Simulation summary

Compound & Space group & System & Theory & Remark & Result \\
\hline
tetragonal AgCuGa2Se4 & I-42m, tetragonal & - & PET-MAD-S 1.6+D3(BJ) (machine-learned potential) & - & cell volume per atom 23 Å³ per atom \\
orthorhombic V2Ni & Fmmm, orthorhombic & (010) biaxial strain, ε = +1% & DFT (PBEsol) & - & cell volume per atom 12 Å³ per atom \\
monoclinic CaAg2SiSTe3 & Cm, monoclinic & - & WC & - & theoretical bandgap 1.0 eV \\
triclinic GaPOSe3 & P1, triclinic & - & DFT (PBEsol) & doubtful & hole effective mass (harmonic mean over directions) 1.075 m₀ \\
trigonal InGa2TeSe2 & P3m1, trigonal & - & rVV10 & - & bulk modulus B 29 GPa \\
Mg3Rh2Au & Cmmm & - & DFT-LDA & - & enthalpy of formation -0.6 eV/atom \\
Li2LaRhO4 & P2/m & - & optB88-vdW & - & cell volume per atom 12 Å³ per atom \\
monoclinic HfCl2IBr & Pc, monoclinic & - & GAM & doubtful: it includes the strain energy of another functional's geometry & enthalpy of formation -1.4 eV/atom \\
tetragonal CHN & I4mm & at 6 GPa & rVV10 & without LO-TO splitting & highest phonon wavenumber at q = 0 (without LO–TO splitting) 3087 cm⁻¹ \\
cubic ScZrNi2 & Fm-3m, cubic & - & DFT (PBEsol) & - & enthalpy of formation -0.4 eV/atom \\
Pt2CuAl & Cmmm & - & DFT (PBEsol) & without LO-TO splitting & highest phonon wavenumber at q = 0 (without LO–TO splitting) 282 cm⁻¹ \\
rhombohedral La2TiInO6 & R-3, rhombohedral & - & CAM-B3LYP & - & magnetic moment per atom 0.1 Bohr magnetons per atom \\